Computed values

Task: estimate the ωB97X-D3(BJ) result for the gas-phase formation of Co(SiH<sub>3</sub>)(CO)<sub>3</sub> and CH<sub>3</sub>CHCH<sub>2</sub> from Co(CH<sub>2</sub>CHCH<sub>2</sub>)(CO)<sub>3</sub> and SiH<sub>4</sub> by silylation.
Answer: Co-Si distance (new bond in the first product) 2.32 Å, Co-Si Mayer bond order (new bond in the first product) 0.73, Hirshfeld charge on the Co in the first product -0.08 e, H-C distance (new bond in the second product) 1.10 Å and H-C Mayer bond order (new bond in the second product) 0.96

Q: What does ωB97X-D3(BJ) give for gaseous Co(SiCl3)(CO)4 (name: tetracarbonyl(trichlorosilyl)cobalt)?
A: The Co-Si distance is 2.238 Å, the shortest Co-C distance (center to ligand) is 1.801 Å, the longest Co-C distance (center to ligand) is 1.816 Å, the smallest C-Co-C angle is 96 degrees, the largest C-Co-C angle is 119 degrees and the smallest C-Co-Si angle is 84 degrees.

Task: estimate the ωB97X-D3(BJ) result for gaseous Co(SiCl3)(CO)2 (name: dicarbonyl(trichlorosilyl)cobalt) (remark: a ground state's spin is unsure).
Answer: Co-Si distance 2.287 Å, shortest Co-C distance (center to ligand) 1.893 Å, longest Co-C distance (center to ligand) 1.899 Å, C-Co-C angle 105 degrees, smallest C-Co-Si angle 99 degrees and largest C-Co-Si angle 152 degrees

Q: What does ωB97X-D3(BJ) give for gaseous Co(SiCl3)(CO)⁻ (doublet, anion of: carbonyl(trichlorosilyl)cobalt)?
A: The Co-Si distance is 2.349 Å, the Co-C distance is 1.712 Å and the C-Co-Si angle is 179 degrees.